Compound	Symmetry	Functional	Result
Ru7Cu	#164	r²SCAN	density ρ 12.00 g/cm³; formation energy ΔEcp relative to the most competing phases 41 meV per atom; cohesive energy 5.96 eV per atom; D(EF) 0.77 per eV per atom
LiCa3YMg3SeS7	#160	r²SCAN with spin-orbit coupling	r2SCAN k-linear spin-splitting coefficient at the CBM 0.00 eV Å; Rashba-like share of the spin pattern at the bottom of the conduction band (r2SCAN meta-GGA) 0.00 %; r2SCAN VBM valley splitting 0.000 meV